{"formula": "monoclinic CuCd₂GaS₄", "sg": "Cm", "case": "electron carriers", "xc": "HSE06 + SOC", "maximum S²σ/τ at 300 K [×10¹⁰ W/(m K² s)]": 1.7, "maximum S²σ/τ at 600 K [×10¹⁰ W/(m K² s)]": 4.8, "maximum S²σ/τ at 900 K [×10¹⁰ W/(m K² s)]": 8.9}